Computed values

YCuSn intermetallic (#194) / DFT-r2SCAN / cell volume per atom: 22 Å^3/atom